Calculations on Ta2WGe2Si4 [C222] with BEEF-vdW yield a computed band gap Eg of 0.00 eV.

With AM05, we obtain for BaRhO6I [P312] (+6.75% shear strain between [11-20] and [0001]) an average high-frequency dielectric constant of 4.955 and a static refractive index n(0) averaged over directions of 2.226.

Calculations on Cu₂ScBaGe₂ [P3̄m1] (lattice parameters set to BaYCu₂Ge₂ values) with r2SCAN meta-GGA yield a product of resistivity and electron mean free path along the c direction of 32.36 10⁻¹⁶ Ω m².

With HSE06 hybrid DFT, we obtain for PbSnTl₂Te₃ [Cm] a computed Eg^dir of 1.101 eV and a hole effective mass mh* harmonically averaged over directions of 0.172 m_0.

With DFT (PBEsol), we obtain for CsPdCl3 [C2/m] (remark: without LO-TO splitting) a highest Γ-point phonon frequency of 352 cm⁻¹.

With PET-OMat-S (machine-learned potential), we obtain for MoNb₅CN₅ [P3m1] a volume of 11.1 Å³ per atom.

With r²SCAN+SOC, we obtain for CdPt₃ [Cmmm] a computed band gap Eg of 0.00 eV.

Calculations on InZn₃LaBa [P3m1] with r2SCAN meta-GGA (remark: without LO-TO splitting) yield a highest Γ-point phonon frequency of 166 cm⁻¹.

Calculations on In₂RhY [Cmcm] ((100)-plane biaxial strain: +1.6%) with CHGNet 0.3.0 (machine-learned potential) yield a lowest Γ-point phonon frequency excluding acoustic modes (imaginary reported as negative) of 41.04 cm⁻¹.

Calculations on half-Heusler PtHfGe [F4̄3m] (uniaxially strained by +1.2% along [001]) with mTASK yield a computed band gap Eg of 1.51 eV.

With OFR2, we obtain for TiRhCu2 [I4/mmm] a volume of 12.8 Å³ per atom.

Calculations on Zn₅S₂Se₂Te [R3m] with r²SCAN+D3(BJ) yield a lowest Γ-point phonon frequency excluding acoustic modes (imaginary reported as negative) of 35.67 cm⁻¹.

Calculations on Pd₄Eu₂AsP₃ [Amm2] with r2SCAN meta-GGA yield a net magnetization of 1.34 μB per atom.

With OFR2, we obtain for NiCu3Ag2 [P-3m1] (+1% uniaxial strain along [0001]) a volume of 13.2 Å³ per atom.

Calculations on Zr₄CN₃ [R3̄m] with r²SCAN+SOC yield a volume of 12.3 Å³ per atom.

With WC, we obtain for Hf2TiSnC4 [P3m1] an enthalpy of formation of -0.01 eV atom⁻¹.

With DFT (PBEsol), we obtain for PbNa₂Cl₆ [P3̄m1] (remark: doubtful: two programs disagree under PBEsol) an electron effective mass of 0.58 m_0.

Calculations on CdI2-type VI2 [P-3m1] (-3% uniaxial strain along [1-100]) with rVV10 yield a volume of 31.9 Å³ per atom.

Calculations on Au₂IrMg₃ [P4/mmm] with rMS-RPBEl yield a DOS within ~0.2 eV of EF of 0.286 states/eV per atom.

Calculations on Na2PtSe2 [Cmc21] with r2SCAN meta-GGA yield a volume of 22.5 Å³ per atom.

With r2SCAN meta-GGA, we obtain for SnAgPd₂ [P4/mmm] (lattice parameters set to Au₂AgSn values) (remark: doubtful) an avg. Fermi velocity vF of 7.303 10⁵ m/s.

Calculations on Ga₂ZnSiAs₂P₂ [Fmm2] with DFT-LDA yield a ZnGa₂SiAs₄–ZnGa₂SiP₄ mixing energy (I4̄2m endmembers as reference) of 7.152 meV/atom and an ω_max(Γ) of the simulation cell of 453.2 cm⁻¹.

Calculations on AgKSiF₆ [P312] with MVS yield a computed band gap Eg of 4.10 eV.

With LAK, we obtain for Pd₂TaP₂ [P3̄m1] a DOS within ~0.2 eV of EF of 0.478 states/eV per atom.

Calculations on Ir₂TiCaGe [I4̄m2] with DFT (PBEsol) yield a B0 of 143 GPa.

Calculations on CoSi₂Al₆ [P6̄2m] with BEEF-vdW yield a DOS within ~0.2 eV of EF of 0.223 states/eV per atom.

Calculations on GaTlLi₂Se₄ [I4̄] with r2SCAN meta-GGA yield a lowest Γ-point phonon frequency excluding acoustic modes (imaginary reported as negative) of 57.21 cm⁻¹, an average high-frequency dielectric constant of 6.243 and a static refractive index n(0) averaged over directions of 2.498.

Calculations on NbTaRb₂S₆ [Imm2] with HSE06 hybrid DFT yield an enthalpy of formation of -1.13 eV atom⁻¹.

Calculations on GaO [Imm2] (+1% uniaxial strain along [010]) with GFN1-xTB (tight binding) yield a ΔE vs. the undeformed cell of 0.462 meV/atom and a longitudinal stress in uniaxial tension (+) or compression (−) of 0.899 GPa.

Calculations on Sr₃STe₂ [I4/mmm] with MN15 yield a computed Eg^dir of 3.731 eV.

Calculations on 2H-Au with r2SCAN meta-GGA yield a DOS within ~0.2 eV of EF of 0.278 states/eV per atom and an avg. Fermi velocity vF of 14.00 10⁵ m/s.

Calculations on WMoO₄ [P4/mmm] with r2SCAN meta-GGA yield a density of 9.523 g/cm³, a ⟨dNN⟩ of 2.134 angstrom, a Mo–neighbour distance averaged over the 8 closest atoms of 2.137 angstrom and a W–neighbour distance averaged over the 8 closest atoms of 2.133 angstrom.